Computed values

Crystal & System & Theory & Remark & κ_lat(200 K) [W m-1 K-1] & κ_lat(400 K) [W m-1 K-1] & κ_lat(600 K) [W m-1 K-1] \\
\hline
β-SiC & Pb(Si), defect conc. 1E20/cm³, charge 0 & HSE06 (partly with r2SCAN force constants) + T-matrix and Boltzmann transport & the same calculation in r2SCAN missed its lab check; from a small supercell, whose images affect the defect strongly & 208 & 152 & 116 \\